Crystal  Symmetry  System  Theory  Remark  γ$_{surf}$ [J/m^2]
(100)-oriented MgHg$_2$ surface  I4/mmm, No. 139  film thickness 9.5 Å  DFT (PBE)  doubtful: it includes the strain energy of another functional's geometry  0.45
(11-20)-oriented ordered Mg$_{0.2}$Cd$_{0.6}$Zn$_{0.2}$Te surface  R3m, No. 160  film thickness 6.8 Å  PBEsol+D3(BJ)  doubtful: it includes the strain energy of another functional's geometry  0.57